First-principles data

Q: What does PBEsol on r2SCAN geometries give for the N PKA in Si<sub>2</sub>N<sub>2</sub>O (sinoite structure, axes c < b < a, PKA bonded to 3 Si, 200-atom supercell, 0 K, recoil about 3° off the line of one of its bonds, towards that neighbour, 3° from the nearest bond direction, 167° from the c axis, impact parameter 0.1 Å to the Si atom 1.7 Å ahead, single trajectory at 74 eV PKA energy) (remark: not checked against measurements)?
A: The stored energy of the relaxed damage is 8.60 eV.

Q: What does PBEsol on r2SCAN geometries give for the S PKA in WS<sub>2</sub> (2H polytype, bonded to 3 W, 150-atom supercell at 0 K, r2SCAN+rVV10 lattice, recoil along [0.7 0.3 -1 0.48], 31° off a bond direction, passing 0.8 Å from the S atom 4.4 Å ahead, single trajectory at 56.3 eV recoil) (remark: not checked against measurements)?
A: The stored energy of the relaxed damage is 6.06 eV.

Task: estimate the HSE06 on r2SCAN geometries result for the Sb PKA in GaSb (#216) (struck atom bonded to 4 Ga, 13.1 eV transferred, single event, 144 atoms per cell, 0 K, initial momentum along [1 0.08 0.09], 55° off the direction to a bonded atom, Ga lying 4.8 Å downrange at a lateral offset of 1.6 Å) (remark: not checked against measurements; the atoms were still rearranging at a trajectory's end).
Answer: stored energy of the relaxed damage 1.55 eV

Task: estimate the HSE06 on r2SCAN geometries result for the F PKA in AlF<sub>3</sub> (176-atom α-AlF<sub>3</sub> supercell at 0 K, 2-fold Al-coordinated recoil atom, direction ≈ [10-10] + 3°, 49° to the nearest bond, b = 0.3 Å for the F atom 5.0 Å ahead, one trajectory, T<sub>recoil</sub> = 29.7 eV) (remark: not checked against measurements).
Answer: stored energy of the relaxed damage 5.42 eV

Task: estimate the r2SCAN molecular dynamics result for the Ga PKA in GaP (#216) (PKA bonded to 4 P, 144-atom supercell, 0 K, recoil along [1 1 0.17], 28° from the direction to a bonded neighbor, impact parameter 0.5 Å relative to the Ga atom 3.8 Å ahead) (remark: not checked against measurements; the atoms were still rearranging at a trajectory's end).
Answer: stored energy E<sub>stored</sub> of the relaxed displacement damage from a primary knock-on atom of 35.7 eV 7.70 eV

Q: What does r2SCAN molecular dynamics give for a recoiling Hf atom in HfO2 (monoclinic baddeleyite structure, axes a < b < c, β = 99°, bonded to 7 O, 192-atom cell at 0 K, kicked about 3° off [010], 38° from pointing at a bonded neighbour, on a line that passes 1.3 Å from the O atom 1.6 Å ahead) (remark: not checked against measurements)?
A: The stored energy E<sub>stored</sub> of the relaxed displacement damage from a primary knock-on atom of 42.8 eV is 12.84 eV.

Q: What does PBEsol on r2SCAN geometries give for the Te PKA in Sb<sub>2</sub>Te<sub>3</sub> (tetradymite structure, primary knock-on atom coordinated by 6 Sb, 140-atom simulation cell at 0 K with the r2SCAN+rVV10 lattice, recoil roughly parallel to one bond, toward the neighbour (about 3° off), 3° from the nearest bond direction, 132° from [0001], straight-line path passing 0.2 Å from the Sb atom 3.2 Å ahead, single 9.09 eV recoil event) (remark: not checked against measurements)?
A: The stored energy of the relaxed damage is 0.99 eV.

Task: estimate the r2SCAN molecular dynamics result for a recoiling In atom in InGaAs2 (CuAu-ordered zinc blende structure, bonded to 4 As, 144-atom cell at 0 K, kicked along [-0.48 -0.73 1], 14° from pointing at a bonded neighbour, on a line that passes 0.6 Å from the As atom 2.5 Å ahead) (remark: not checked against measurements).
Answer: stored energy E<sub>stored</sub> of the relaxed displacement damage from a primary knock-on atom of 10.9 eV 5.09 eV and stored energy E<sub>stored</sub> of the relaxed displacement damage from a primary knock-on atom of 11.9 eV 5.49 eV